Formula & Symmetry & Case & Theory & Remark & Energy of substitution [eV] \\
\hline
Zn3Ga2Se6 & R3 & B-for-Zn substitution, substitution level 1/9 & PET-OMAD-S (machine-learned potential) & - & 2.05 \\
chalcopyrite magnesium germanium diarsenide & - & Ga_Ge defect, 1/8 substitution & vdW-DF3-opt1 & - & 0.15 \\
copper germanium telluride & Cc & Bi_Ge defect, 1/6 substitution & WC & doubtful: it includes the strain energy of another functional's geometry & 0.51 \\
Al3GaN2As2 & Pm & Si_Al defect (site 1 of 3), 1/12 substitution & r2SCAN+D3(BJ) & - & 2.21 \\
eulytine (bismuth orthosilicate) & - & Cd_Si defect, 1/6 substitution & DFT (PBEsol) & doubtful & 9.39 \\
Ir7Ga intermetallic & Fm-3m & Zn_Ga defect, 1/4 substitution & HSE06 hybrid DFT & - & 0.52 \\
Cd5Zn2Se7 (cadmium zinc selenide) & Cm & As_Se defect (site 1 of 7), 1/21 substitution & r2SCAN meta-GGA & - & 2.16 \\
CoAuSn6 intermetallic & R-3 & Pd_Au defect, 1/4 substitution & DFT (PBEsol) & - & -0.30 \\
CuAl7 intermetallic & P4/mmm & Au_Cu defect, 1/4 substitution & vdW-DF & doubtful: it includes the strain energy of another functional's geometry & -0.22 \\
LaIn2BiSe4 (lanthanum indium bismuth selenide) & P2/m & S_Se defect (next to 2 Bi, 3 In and 1 La), 1/16 substitution & r2SCAN-L & doubtful: it includes the strain energy of another functional's geometry & -0.11 \\
D019 Ir3Mo & - & La_Mo defect, 1/6 substitution & DFT-LDA & doubtful: it includes the strain energy of another functional's geometry & 1.74 \\
Mo2Sn2S7Te & Cm & Se_S defect (site 4 of 5), 1/28 substitution & DFT (PBEsol) & - & 0.33 \\
Y2Sc5AlN8 (yttrium scandium aluminum nitride) & C2/m & C_N defect (next to 4 Sc and 2 Y), 1/16 substitution & r2SCAN+D3(BJ) & doubtful: it includes the strain energy of another functional's geometry & 4.15 \\
LaPd & Pnma & Ag substituting for Pd, 1 in 16 & PET-OMat-S (machine-learned potential) & - & 1.09 \\
Nb2Ir2GaBi intermetallic & Fdd2 & Fe_Ir defect, 1/8 substitution & HSE06 hybrid DFT & doubtful: it includes the strain energy of another functional's geometry & 2.63 \\
MnYGeO5 & P-1 & In_Ge defect, 1/4 substitution & SOGGA11 & doubtful: it includes the strain energy of another functional's geometry & 1.65 \\